Computed values

In3SbTe6 [P21/m] by r2SCAN+rVV10 shifted to the HSE06 gap => refractive index n (λ → ∞) 4.36, optical dielectric constant 19.0, refractive index at 589 nm 4.17, optical birefringence (λ → ∞) 0.446, double refraction for 589 nm light 0.629, direct absorption onset at α = 1 μm⁻¹ 0.72 eV
HgPrRbSe3 [Cmcm, orthorhombic] by r2SCAN+rVV10 shifted to the HSE06 gap => refractive index n (λ → ∞) 2.47, optical dielectric constant 6.08, refractive index at 589 nm 2.75, optical birefringence (λ → ∞) 0.161, double refraction for 589 nm light 0.192, direct absorption onset at α = 1 μm⁻¹ 2.21 eV
C12H10CoN8 [P-1] by r2SCAN+rVV10 shifted to the HSE06 gap => refractive index n (λ → ∞) 1.93, optical dielectric constant 3.73, refractive index at 589 nm 2.02, optical birefringence (λ → ∞) 0.625, double refraction for 589 nm light 0.739, constringence 13
Br8Ca3Na2 [C2/m, monoclinic] by r2SCAN+rVV10 shifted to the HSE06 gap => refractive index n (λ → ∞) 1.73, optical dielectric constant 3.00, refractive index at 589 nm 1.76, optical birefringence (λ → ∞) 0.011, double refraction for 589 nm light 0.012, constringence 34
HgB4O7 [Pmn21] by r2SCAN shifted to the HSE06 gap => refractive index n (λ → ∞) 1.91, optical dielectric constant 3.66, refractive index at 589 nm 1.96, optical birefringence (λ → ∞) 0.017, double refraction for 589 nm light 0.022, constringence 26
Al3Ca8Fe5O20 [P1, triclinic] by r2SCAN+U shifted to the HSE06 gap => refractive index n (λ → ∞) 1.92, optical dielectric constant 3.70, refractive index at 589 nm 1.97, optical birefringence (λ → ∞) 0.095, double refraction for 589 nm light 0.110, constringence 25
K2NpPuS4 [P2/m, monoclinic] by r2SCAN+rVV10 shifted to the HSE06 gap => refractive index n (λ → ∞) 2.41, optical dielectric constant 5.82, refractive index at 589 nm 2.42, optical birefringence (λ → ∞) 0.450, double refraction for 589 nm light 0.543, direct absorption onset at α = 1 μm⁻¹ 1.58 eV
HfSnO3 [R-3] by r2SCAN+rVV10 shifted to the HSE06 gap => refractive index n (λ → ∞) 2.10, optical dielectric constant 4.41, refractive index at 589 nm 2.18, optical birefringence (λ → ∞) 0.132, double refraction for 589 nm light 0.154, constringence 17
CaNpO6Sc [P-31c, trigonal] by r2SCAN shifted to the HSE06 gap+SOC => refractive index n (λ → ∞) 2.07, optical dielectric constant 4.27, refractive index at 589 nm 2.15, optical birefringence (λ → ∞) 0.183, double refraction for 589 nm light 0.205, constringence 15
KTiSnCl6 [C2/c] by r2SCAN+U+rVV10 shifted to the HSE06 gap => refractive index n (λ → ∞) 1.87, optical dielectric constant 3.50, refractive index at 589 nm 1.96, optical birefringence (λ → ∞) 0.139, double refraction for 589 nm light 0.212, direct absorption onset at α = 1 μm⁻¹ 2.58 eV
C14H12B2O4 [P21/c, monoclinic] by r2SCAN+rVV10 shifted to the HSE06 gap => refractive index n (λ → ∞) 1.91, optical dielectric constant 3.65, refractive index at 589 nm 2.04, optical birefringence (λ → ∞) 0.700, double refraction for 589 nm light 0.936, direct absorption onset at α = 1 μm⁻¹ 3.41 eV
MgZn3S4 [P-43m] by r2SCAN shifted to the HSE06 gap => refractive index n (λ → ∞) 2.20, optical dielectric constant 4.85, refractive index at 589 nm 2.28, constringence 21, direct absorption onset at α = 1 μm⁻¹ 3.60 eV, computed offset of the absorption onset above the band gap 0.02 eV
C38H32Cl4Si2 [P-1] by r2SCAN+rVV10 shifted to the HSE06 gap => refractive index n (λ → ∞) 1.78, optical dielectric constant 3.16, refractive index at 589 nm 1.82, optical birefringence (λ → ∞) 0.310, double refraction for 589 nm light 0.343, constringence 23
BeLa3S7Sc [P63, hexagonal] by r2SCAN shifted to the HSE06 gap => refractive index n (λ → ∞) 2.50, optical dielectric constant 6.26, refractive index at 589 nm 2.72, optical birefringence (λ → ∞) 0.004, double refraction for 589 nm light 0.043, direct absorption onset at α = 1 μm⁻¹ 2.02 eV
Ba6CmO8 [Fm-3m, cubic] by r2SCAN shifted to the HSE06 gap => refractive index n (λ → ∞) 1.99, optical dielectric constant 3.98, refractive index at 589 nm 1.77, direct absorption onset at α = 1 μm⁻¹ 1.55 eV, computed offset of the absorption onset above the band gap 0.14 eV, direct absorption onset at α = 10 μm⁻¹ 1.65 eV
H2I4NdTb [P-6m2, hexagonal] by r2SCAN+rVV10 shifted to the HSE06 gap => refractive index n (λ → ∞) 2.30, optical dielectric constant 5.31, refractive index at 589 nm 2.41, optical birefringence (λ → ∞) 0.023, double refraction for 589 nm light 0.036, constringence 16
Cu3Mo2O10 [P21/c] by r2SCAN shifted to the HSE06 gap => refractive index n (λ → ∞) 2.66, optical dielectric constant 7.07, refractive index at 589 nm 2.33, optical birefringence (λ → ∞) 0.600, double refraction for 589 nm light 0.324, direct absorption onset at α = 1 μm⁻¹ 1.34 eV
Pr2O2(CN2) [P-3m1] by r2SCAN shifted to the HSE06 gap => refractive index n (λ → ∞) 1.97, optical dielectric constant 3.87, refractive index at 589 nm 2.01, optical birefringence (λ → ∞) 0.291, double refraction for 589 nm light 0.320, constringence 34
CsZrF5 [P4/mmm] by r2SCAN shifted to the HSE06 gap => refractive index n (λ → ∞) 1.43, optical dielectric constant 2.04, refractive index at 589 nm 1.44, optical birefringence (λ → ∞) 0.041, double refraction for 589 nm light 0.043, constringence 77
benitoite-type KMgO9P3 by r2SCAN shifted to the HSE06 gap => refractive index n (λ → ∞) 1.54, optical dielectric constant 2.37, refractive index at 589 nm 1.55, optical birefringence (λ → ∞) 0.024, double refraction for 589 nm light 0.025, constringence 87
Au2BaF12 [P-4m2, tetragonal] by r2SCAN+rVV10 shifted to the HSE06 gap => refractive index n (λ → ∞) 1.69, optical dielectric constant 2.86, refractive index at 589 nm 1.73, optical birefringence (λ → ∞) 0.001, double refraction for 589 nm light 0.002, constringence 24
Na4S8Sn3 [C2/c, monoclinic] by r2SCAN shifted to the HSE06 gap => refractive index n (λ → ∞) 2.23, optical dielectric constant 4.98, refractive index at 589 nm 2.37, optical birefringence (λ → ∞) 0.051, double refraction for 589 nm light 0.060, constringence 10
KMgRuCl6 [P312] by r2SCAN+rVV10 shifted to the HSE06 gap => refractive index n (λ → ∞) 1.79, optical dielectric constant 3.20, refractive index at 589 nm 1.86, optical birefringence (λ → ∞) 0.041, double refraction for 589 nm light 0.091, direct absorption onset at α = 1 μm⁻¹ 2.20 eV
AsBiO4 [I41/amd, tetragonal] by r2SCAN shifted to the HSE06 gap+SOC => refractive index n (λ → ∞) 2.10, optical dielectric constant 4.42, refractive index at 589 nm 2.17, optical birefringence (λ → ∞) 0.087, double refraction for 589 nm light 0.085, constringence 21 [expt.: AsBiO4 (β, I41/a): refractive index = 2.2 (at 589 nm, only one index listed)]